First-principles data

Task: estimate the PET-OMAD-S (machine-learned potential) result for rhombohedral ordered Mg₀.₅Cd₀.₅S₀.₇₅Se₀.₂₅ (No. 160).
Answer: lowest optical phonon at the zone centre (negative if imaginary) 35.15 cm⁻¹